Simulation summary

α-cristobalite SiO2(101) with 4.9 single silanols per nm², etch step (*CH2)(*O)2SiF + H(g) → (*O)2SiF• + *CH3 (H• breaking the Si-C back bond, from the C side; CH2 in place of one of the site's O neighbours), 1.63 nm² cell
functional: r²SCAN+rVV10
remark: this method missed its lab check on barriers; semilocal DFT tends to lower or remove radicals' barriers
activation energy from the adsorbed state: 1.23 eV
transition-state energy relative to the separated reactants: 1.15 eV
overall activation barrier (maximum energy increase from any state to a subsequent one): 1.23 eV